Formula	Space group	Method	Unscreened plasma energy of free electrons [eV]	Least unscreened plasma energy over polarisations [eV]	Lowest plasmon [eV]	Sunlight absorbed by an opaque piece [%]	Daylight through a 10 nm film [%]	Width of hyperbolic range [eV]
DyZn12	I4/mmm	DFT (r2SCAN)	5.91	5.13	12.38	32	10	0.00
Zr2Rh4Ir2B	I4/mmm	DFT (r2SCAN)	4.69	4.59	23.28	45	20	0.00